r2SCAN run on NaH2PO4·2H2O (P212121) finished: mean Na on-site force constant = 55 N/m, mean H on-site force constant = 243 N/m, mean P on-site force constant = 1055 N/m, mean O on-site force constant = 453 N/m
r2SCAN run on avogadrite (potassium borofluoride) finished: mean K on-site force constant = 38 N/m, mean B on-site force constant = 604 N/m, mean F on-site force constant = 220 N/m
r²SCAN+rVV10 run on BFO4Pb3 (Pbcm) finished: mean Pb on-site force constant = 135 N/m, mean B on-site force constant = 585 N/m, mean O on-site force constant = 250 N/m, mean F on-site force constant = 28 N/m
r2SCAN run on In2O6Rb3Tl (C2/m) finished: mean Rb on-site force constant = 61 N/m, mean Tl on-site force constant = 191 N/m, mean In on-site force constant = 215 N/m, mean O on-site force constant = 125 N/m